DFT results

formula; symmetry; functional; result
Mg3In5; I4/mmm, #139; r2SCAN meta-GGA; "spectral extent of optical hyperbolicity 0.00 eV; average interband dielectric loss factor ε″ over the 800–2500 nm band 61"
BaCu8P4; I4/m, #87; r2SCAN meta-GGA; "PDOS(EF) of barium 5d orbitals per eV per atom of Ba 0.20; PDOS(EF) of copper 3d orbitals per eV per atom of Cu 0.16; PDOS(EF) of phosphorus 3p orbitals per eV per atom of P 0.46"
Pd4Cu3Ag2; C2/m, #12; r2SCAN meta-GGA; "closest Cu–Cu contact distance 2.53 angstrom; Pd–Cu nearest-neighbor distance 2.63 angstrom; Cu–Ag nearest-neighbor distance 2.69 angstrom"
AgZrSi2O7; C2, #5; r2SCAN meta-GGA; ΘCW -25 K